Calculated properties

[r2SCAN+rVV10 with HSE06 band edges] Mg(0001)/GaSe monolayer (remark: this method failed a lab check: a barrier's change between two contacts, against spectra): n-type barrier height = 0.572 eV, p-type barrier height = 2.42 eV
[r2SCAN+rVV10 with HSE06 band edges] 1T-PtTe2(0001)/hexagonal WS2(0001) contact (remark: this method failed a lab check: a barrier's change between two metals on one substrate): n-type barrier height = 0.652 eV, p-type barrier height = 0.852 eV
[r2SCAN+rVV10 with HSE06 band edges] P-6m2 TaN(10-11) on I-42d CdSiAs2(110) (remark: this method failed a lab check: a barrier's change between two metals on one substrate): n-type barrier height = 0.839 eV, p-type barrier height = 0.615 eV
[r2SCAN+rVV10 with HSE06 band edges] hexagonal TaB2(0001)/orthorhombic PbO(100) contact (remark: this method failed a lab check: a barrier's change between two metals on one substrate): n-type barrier height = 0.608 eV, p-type barrier height = 2.29 eV
[r2SCAN+rVV10 with HSE06 band edges] rhombohedral Bi(0001)/trigonal InSiTe3(0001) contact (remark: this method failed a lab check: a barrier's change between two metals on one substrate): n-type barrier height = 0.103 eV, p-type barrier height = 0.770 eV
[r2SCAN with HSE06 band edges] Tb on top of ZnSe(110) (remark: this method failed a lab check: a barrier's change between two contacts on one III–V crystal; this method failed a lab check: a barrier's change between two nitrides or other such compounds on Si or Ge; 4f levels left out): n-type barrier height = 0.227 eV, p-type barrier height = 2.06 eV
[r2SCAN+rVV10 with HSE06 band edges] RuAl(110) on NaF(110) (rock salt structure): n-type barrier height = 3.07 eV
[r2SCAN+rVV10 with HSE06 band edges] I4/mmm TiH2(101) on C2/c BiVO4(11-1) (remark: this method failed a lab check: a barrier's change between two metals on one substrate): n-type barrier height = 0.350 eV, p-type barrier height = 2.79 eV
[r2SCAN+rVV10 with HSE06 band edges] tetragonal Nb5Se4(110)/cation-ordered rock-salt Li3NbO4(110) contact (remark: this method failed a lab check: a barrier's change between two metals on one substrate): n-type barrier height = 1.39 eV, p-type barrier height = 4.09 eV
[r2SCAN+rVV10 with HSE06 band edges] cubic TiN(100)/tetragonal La2O2Te(103) contact (remark: this method failed a lab check: a barrier's change between two metals on one substrate): n-type barrier height = 1.05 eV, p-type barrier height = 1.56 eV
[r2SCAN+rVV10 with HSE06 band edges] I4/mmm MoSi2(001) on I-42m Cu2ZnSiTe4(001) (remark: this method failed a lab check: a barrier's change between two metals on one substrate): n-type barrier height = 0.402 eV, p-type barrier height = 0.476 eV
[r2SCAN+rVV10 with HSE06 band edges] bcc Ta(110)/rhombohedral ZnSnO3(11-20) contact (remark: this method failed a lab check: a barrier's change between two metals on one substrate): n-type barrier height = -0.346 eV, p-type barrier height = 3.49 eV